DFT results

compound & symmetry & system & lab value & functional & remark & result \\
\hline
manganotapiolite (MnTa$_2$O$_6$) & - & - & MnTa2O6 (Pbcn): static permittivity = 20.3 (ceramic, at microwave frequency) & r2SCAN+U, with HSE06's ε∞ & - & ε(0) 35.0 \\
Zn3GaAsS3 & Pmm2 & - & - & r2SCAN+rVV10 & - & ρ 4.49 g/cm^3; energy above the lowest-energy combination of other phases 49 meV per atom; atomization energy per atom 3.34 eV/atom \\
orthorhombic CsRbCdSnTe$_4$ & Fdd2, no. 43 & (013) facet & - & r2SCAN+rVV10 & - & surface energy 0.22 J/m2 \\
tetragonal Tb$_5$Fe$_{12}$As$_7$ & P4/mmm, no. 123 & - & - & DFT-r2SCAN & 4f moments left out; the magnetic order is undecided & magnetic moment 1.33 μB/atom \\
trigonal Bi$_4$MgS$_7$ & P$\bar{3}$m1, no. 164 & - & - & r2SCAN+rVV10 & - & magnetic moment 0.00 μB/atom \\
ullmannite-type IrSbSe & P2$_1$3, no. 198 & - & - & DFT-r2SCAN & - & magnetic moment 0.00 μB/atom \\
trigonal Hf$_2$SeS$_2$ & P3m1, no. 156 & - & - & DFT-r2SCAN & - & ω$_p$,mid/ω$_p$,max (principal values) 1; solar absorptance of a flat surface 52 %; visible light transmission (VLT) at 10 nm film thickness 30 %; localised surface plasmon Q factor (−ε$_1$/ε$_2$) for 633 nm light 0.00; optical reflectance for 633 nm light 35 %; 633 nm reflectivity contrast between light polarizations 23 points \\
rhombohedral CuAlO$_2$ & R$\bar{3}$m, no. 166 & temperature: 300 & thermal conductivity = 3.5 W/(m K) (delafossite, 298 K, bulk material) & Boltzmann equation in PET-MAD, on a structure that the potential relaxed and DFT didn't & - & average lattice thermal conductivity at 300 K from the Boltzmann transport equation with a machine-learned potential 59.76 W/m·K; largest principal value of the lattice thermal conductivity tensor at 300 K (machine learning interatomic potential, phonon BTE) 77.26 W/m·K; lowest principal lattice thermal conductivity (LTC) at 300 K from a phonon BTE calculation with a machine learning potential (MLP) 51.00 W/m·K; ratio of κ$_L$ along the most conductive direction to that along the least conductive at 300 K (Boltzmann transport, ML interatomic potential) 1.51; MLIP-BTE average κ$_{lat}$ at 300 K with no isotope scattering 60.82 W/m·K; average fractional linewidth Γ/ω at T = 300 K from the phonon BTE with an ML potential 1.18 % \\